First-principles data

- atomic N adsorbed on fluorinated rutile SnO2(110), with 4.7 terminal F and 4.7 bridging F per nm², coverage 0.78 per nm², reacted: NF (with F from the surface, on Sn): r2SCAN+rVV10 (remark: not checked against measurements; depends on the slab's thickness; other products may be lower) reactive adsorption energy from the gas (negative if exothermic) -0.48 eV
- diamond cubic Si, (N_Si–O_i) defect complex, charge 0, spin 1/2, about C1 symmetry, nucleus: Si with 4 Si at 2.35 to 2.36 Å, 3.72 Å from the atom with the most spin: r2SCAN on HSE06 geometries Voronoi atomic spin population ρ 0.035 electrons
- In-Ga-Zn oxide (amorphous, 3:1:2 metal atomic ratio), 10 non-hydroxyl O atoms (those within 4 Å of the defect) at interstitial H (charge -1; as a hydroxyl; nearest metals In at 2.7 Å, In at 2.8 Å, In at 2.8 Å, Ga at 2.9 Å and Zn at 3.3 Å): DFT-r2SCAN (remark: not checked against measurements; a learned potential made the glass; it may ionize in a larger cell; metals trap two of the electrons, and in HSE06 such forms are almost never as stable as charge +1; without the cell's charged background, about 0.2 eV higher per unit of positive charge) average initial-state O 1s core-level binding energy shift relative to the same atoms in the defect-free structure -0.04 eV
- SiO2 (amorphous, dried, strained exposed Si, 1.4 free OH/nm²), Si3H8 adsorbed, surface cell area 1.45 nm²: transition-state theory on ωB97M-V//r2SCAN+rVV10 (remark: not checked against measurements; one patch of a glass that a learned potential made; the slab has a lower form) activation energy for molecular desorption from the Arrhenius equation at 250 °C 0.54 eV, log10 of the rate coefficient for molecular desorption in s⁻¹ at 150 °C 10.6, log10 of the rate coefficient for molecular desorption in s⁻¹ at 250 °C 11.9, log10 of the rate coefficient for molecular desorption in s⁻¹ at 350 °C 12.7
- gas-phase ligand exchange Ru(EtCp)(dmpd) + AlH3 → RuH(EtCp) + AlH2(dmpd), dmpd: 2,4-dimethylpentadienyl: transition-state theory with Eckart tunneling on ωB97M-V//ωB97X-D3(BJ) (remark: not checked against measurements; in ωB97M-V at 300 °C it's limited by the products' separation, so only an upper bound; one step's saddle wasn't found in DFT) log10(k∞/k_coll) at 100 °C -27.7, log10(k∞/k_coll) at 200 °C -21.1, log10(k∞/k_coll) at 300 °C -16.8, log10(k∞/k_coll) at 400 °C -13.8
- gas-phase reaction Ti(C5Me5)H(OMe)2 → Ti(C5Me5)(OMe) + MeOH: transition-state theory on r2SCAN-D4//PBE0-D3(BJ) (remark: not checked against measurements; the saddle lies below the separated products; the program warned about an electronic state; the products need a change of spin) log10 of the HPL rate constant k∞ in s⁻¹ at 200 °C -12.4, log10 of the HPL rate constant k∞ in s⁻¹ at 300 °C -7.9, log10 of the HPL rate constant k∞ in s⁻¹ at 400 °C -4.7
- am-InGaZnO4, Zn atom (bonded to 4 O; 2.64 Å from the defect) at interstitial H (charge -1; as a hydroxyl; nearest metals Zn at 2.6 Å, Zn at 2.7 Å, In at 2.7 Å, In at 2.9 Å and Zn at 3.4 Å): DFT-r2SCAN (remark: not checked against measurements; a learned potential made the glass; it may ionize in a larger cell; metals trap two of the electrons, and in HSE06 such forms are almost never as stable as charge +1; without the cell's charged background, about 0.2 eV higher per unit of positive charge; with the core hole its sign may differ) Zn 1s BE shift (initial state only) vs. mean Zn BE of the defect-free film -0.11 eV, Zn 1s binding energy shift in the initial-state approximation, relative to the same atom without the defect -0.07 eV
- dissociation of adsorbed HCHO into adsorbed HCO and H on Pt(111): rev-vdW-DF2 (remark: this method missed its lab check) activation barrier relative to the adsorbed reactant 0.16 eV, ETS − E(gas-phase reactant) -0.55 eV
- bare Cu(111) slab, reaction Hf(NEtMe)4 → C12H31HfN4* + H* (by C-H scission; Hf(NEtMe)4 = tetrakis(ethylmethylamido)hafnium) at a full inhibitor layer of pyridine (bound by pyridine → C5H4N* + ½ H2; 4.7 per nm²), less one molecule per cell,, surface cell area 1.48 nm², p = 10 Pa: transition-state theory on r2SCAN+rVV10 (remark: not checked against measurements; with estimated vibrations) Arrhenius Ea of the reaction from the adsorbed state at 250 °C 1.68 eV, log10 of the prefactor of the reaction from the adsorbed state in s⁻¹ at 250 °C 12.4, log10 of the rate constant from the adsorbed state in s⁻¹ at 250 °C -3.8, log10 of the back-reaction rate constant in s⁻¹ at 250 °C 6.9, log10 of the probability of reaction per gas-surface collision at 250 °C -14.4
- In-Ga-Zn oxide (amorphous, 2:1:2 metal atomic ratio), O atom (bonded to 1 In, 1 Ga and 1 Zn; 3.54 Å from the defect) at interstitial H (charge -1; as a hydroxyl; nearest metals Zn at 2.6 Å, In at 2.7 Å, In at 2.7 Å, Zn at 2.9 Å and In at 2.9 Å): HSE06 on r2SCAN geometries (remark: such values missed their lab check; a learned potential made the glass; it may ionize in a larger cell; metals trap two of the electrons, and in HSE06 such forms are almost never as stable as charge +1) ¹⁷O quadrupole coupling constant (C_Q) 4.26 MHz
- the reaction Al(CH3)3* + MoO2Br2* → Al(CH3)3Br* + MoO2Br* on Mo(110): rev-vdW-DF2 (remark: this method puts whole depositions too far uphill; an adsorbate has partly split; a pose with a barely broken bond is lower) surface reaction energy ΔE, each adsorbate in its own cell 1.04 eV
- surface-bound CH3C(CH3)NH on silicon-terminated Mo3Si(110): detailed balance with unit sticking on r2SCAN+rVV10//rev-vdW-DF2 (remark: the same calculation in rev-vdW-DF2 missed its lab check on binding energies) lg(k_des/s⁻¹) at T = 200 °C 4.1, lg(k_des/s⁻¹) at T = 300 °C 6.6, lg(k_des/s⁻¹) at T = 400 °C 8.4
- tetragonal ZrO2, Ce_Zr: DFT-HSE06 nearest-neighbor Ce-O distance (charge state +2) 2.17 Å, off-center displacement of Ce (charge state +2) 0.06 Å, nearest-neighbor Ce-O distance (charge state 0) 2.20 Å, off-center displacement of Ce (charge state 0) 0.00 Å, nearest-neighbor Ce-O distance (charge state -1) 2.30 Å, off-center displacement of Ce (charge state -1) 0.01 Å
- wurtzite Al0.75Sc0.25N doped with Hf (6.25% of cation sites), charge-compensated by cation vacancies (2.08% of cation sites), (0001) film, εxx = εyy = -3%, single SQS cell (Al32Sc12Hf3N48), single ferroelectric domain: DFT-r2SCAN (remark: not checked against measurements) stiffness matrix element C11 329 GPa, stiffness matrix element C12 175 GPa, stiffness matrix element C13 132 GPa, stiffness matrix element C33 272 GPa, stiffness matrix element C44 85 GPa
- gas-phase ion-pair formation e⁻ + BCl2(StBu) → BCl(StBu)⁺ + Cl⁻ + e⁻: PBE0-D3(BJ)//ωB97X-D3(BJ) (remark: not checked against measurements) thermochemical threshold Eth(0 K) 7.87 eV
- delta-Al3Ni2, single-crystalline, (10-10) top surface, in-plane current with I ⟂ [-12-10], specularity parameter p = 0 at all surfaces: r2SCAN + a Boltzmann size-effect model (remark: not checked against measurements; its bulk resistivity comes from a calculation that missed its lab check) square-wire resistivity at 295 K and 5 nm linewidth 28.3 μΩ-cm, square-wire resistivity at 295 K and 10 nm linewidth 18.9 μΩ-cm, square-wire resistivity at 295 K and 20 nm linewidth 13.2 μΩ-cm
- diffusion of the Al self-interstitial along the coincidence interface of CoAl(110) with Si-terminated 3C-SiC(111), 8:11 surface unit cells, twist angle 12.4°, in-plane strain in SiC of 3.1% and -3.3%: DFT-r2SCAN (remark: this method missed its lab check; an idealized interface; metastable, as the host can rebuild around the defect; the host has moments that may be an artifact; not relaxed in its magnetic state; may depend on the cell's width; the defect's lowest form includes an antisite, and might come apart; a path might leave an antisite behind; the interface was relaxed in a higher electronic state) lowest activation energy for migration along the boundary minus that in the bulk 1.14 eV, migration barrier in the easiest direction minus the bulk's, plus the segregation energy -3.99 eV
- β-Si3N4(0001) with 6.0 NH2 and 6.0 NH per nm², band of the Si-H stretch of SiH3 bonded to N (2 modes per cell) at the reacting site after the step N-H* + SiH3(NiPr2) → N-SiH3* + HNiPr2, 1.5 nm² cell: r2SCAN+rVV10 (remark: such values missed their lab check in r2SCAN+rVV10; the product may have lower forms) harmonic frequency ω of the band's lowest-frequency mode 2178 1/cm, ω_harm (highest mode of the band) 2206 1/cm, ω_harm for an E-field along the surface normal 2202 1/cm, harmonic frequency for in-plane polarization 2185 1/cm
- magnesium oxide (MgO) (Fm-3m), (210) surface, 15.9 Å slab, cut between atomic planes 0.94 Å apart, with Mg and O outermost on both sides, reconstructed in a cell of 4.20 × 9.38 Å, for the Mg atom 0.10 Å below the outermost atom: DFT-r2SCAN q_Bader 1.67 e, d_min(Mg-O) 1.987 Å
- TiCl4 adsorbed at the bare (110) facet of GaAs, molecular adsorption, coverage 0.74 nm⁻²: r2SCAN+rVV10 shortest bond from adsorbate Ti to surface As 2.40 Å, shortest bond from adsorbate Cl to surface Ga 2.36 Å, largest change in titanium-chlorine bond length on adsorption 0.321 Å
- Si(OEt)4 adsorbed on bare α-Al2O3(0001), molecular adsorption, coverage 0.73 nm⁻²: ωB97M-V//r2SCAN+rVV10 (remark: not checked against measurements) adsorption energy E_ads (negative = exothermic) -2.58 eV
- a 3-atom Au cluster on bare TiN(111), ending in Ti, unreacted with the surface: r2SCAN+rVV10 (remark: this method missed its lab check; the program warned about an electronic state; the slab's magnetism may be an artefact) energy of the heaped or upright form less the flat-lying form 1.89 eV
- V_O near the a-SiO2/1L-MoS2 interface, interface 1, depth 2.7 Å into a-SiO2, 2 silicon neighbors: HSE06+D3(BJ) (remark: one site in one model; not converged with the cell's size; this method missed its lab check) effective U for charge state +1 -0.78 eV
- surface reaction SiHF2* → SiHF* + F* on the Si-terminated MnP-type RhSi(011) surface (axes b < a < c): RPBE//rev-vdW-DF2 (remark: not checked against measurements) surface reaction energy ΔE, each adsorbate in its own cell -0.19 eV
- O interstitial in amorphous In2O3, at a site where it rests at charge 0 as a peroxide ion, with O bonded to In at 2.18 Å, In at 2.49 Å, In at 2.54 Å, and O bonded to In at 2.11 Å, In at 2.36 Å, In at 2.45 Å: HSE06 (relaxed in HSE06) (remark: a learned potential made the glass; not checked against measurements, and a related check on crystals missed; the RPA puts such levels lower in energy; one site in one model) (0/2-) CTL below the CBM 0.98 eV
- Ir (Fm-3m), (111) cleavage through a layer of interstitial H, 1 H per 4 primitive in-plane unit cells (planar density 3.91 × 10¹⁴ cm⁻²), electrically neutral cell, fracture plane between layers initially 2.22 Å apart: DFT-r2SCAN decohesion energy without relaxation at a separation of 0.25 Å beyond the equilibrium interplanar spacing 0.513 J m⁻², decohesion energy without relaxation at a separation of 0.41 Å beyond the equilibrium interplanar spacing 1.072 J m⁻², decohesion energy without relaxation at a separation of 0.45 Å beyond the equilibrium interplanar spacing 1.217 J m⁻², decohesion energy without relaxation at a separation of 0.65 Å beyond the equilibrium interplanar spacing 1.909 J m⁻², decohesion energy without relaxation at a separation of 0.9 Å beyond the equilibrium interplanar spacing 2.620 J m⁻², decohesion energy without relaxation at a separation of 1.4 Å beyond the equilibrium interplanar spacing 3.489 J m⁻²
- adsorbate-free CoSi2(111) cut to expose an intact Si-Co-Si sandwich layer, surface Co atom (bonded to 7 Si, and to I of the adsorbate; 0.5 Å below the adsorbate-free surface's top heavy atom) beside reacted HI (split into I (on Co and Si) and H (on Co)), adsorbate coverage of 0.91 per nm²: RPBE ΔSCF on r2SCAN+rVV10 geometries (remark: its lab check passed, but had no case like this; other products may be lower) XPS chemical shift of Co 2p3/2 from the substrate component -0.29 eV
- Ga-Zn-O in the amorphous phase (Ga:Zn at. ratio 5:1), O atom (of a hydroxyl; neighbours Ga at 1.96 Å (which has 5 O), Ga at 2.02 Å (5 O), Ga at 2.30 Å (5 O); H at 0.974 Å; 0.97 Å from the defect) at interstitial H (charge -1; as a hydroxyl; nearest metals Ga at 2.5 Å, Ga at 2.6 Å, Ga at 2.6 Å, Ga at 2.7 Å and Ga at 2.8 Å): r2SCAN ΔSCF (remark: a learned potential made the glass; metals trap two of the electrons, and in HSE06 such forms are almost never as stable as charge +1; without the cell's charged background, about 0.2 eV higher per unit of positive charge) oxygen 1s core-level binding energy minus its mean value in the film without defects 1.69 eV
- dication [Co(C3H4N2)2(H2O)4]²⁺ in water, octahedral, quartet, ligand bound by 2 ring N, protonated at ring N ×2; ligand, in any protonation state: imidazole: B3LYP-D4/C-PCM with no outer waters distance from the most positive H to its bonded O atom 0.971 Å, zero point energy EZP 639.4 kJ mol⁻¹, CN(Co) 6
- short-circuited Cr(111)/Hf0.5Zr0.5O2(111)/Cr(111) capacitor with the film in the ferroelectric Pca2_1 phase, 6 cation planes thick, ordered alloy, bcc Cr strained to fit the film, abrupt single-domain model, polarization counted from cubic fluorite, at the interface that the polarization points toward: r2SCAN+rVV10 (remark: not checked against measurements; the electrode is strained by up to 6.0%) areal density of O(film)–Cr(electrode) contacts 8.8 per nm², smallest interatomic separation between film-side O and electrode-side Cr 1.84 Å, mean contact distance d(O_film–Cr_electrode) 1.97 Å, areal density of Hf(film)–Cr(electrode) contacts 17.7 per nm², smallest interatomic separation between film-side Hf and electrode-side Cr 2.76 Å, mean contact distance d(Hf_film–Cr_electrode) 3.33 Å
- Pca2₁ HfO2 with 6.25% Pb on cation sites, compensated by vacancies on 3.12% of O sites, 0 GPa, Hf30Pb2O62 quasirandom supercell, single configuration: DFT-r2SCAN (remark: not checked against measurements) average high-frequency dielectric constant ε∞ 4.83
- gas-phase protolysis NiCp2 + HCl → NiCpCl + CpH: PBE0-D3(BJ)//ωB97X-D3(BJ) (remark: the same calculation in ωB97M-V missed its lab check on transition metals' reaction enthalpies) enthalpy change from reactants to products at 298 K 5.9 kJ mol⁻¹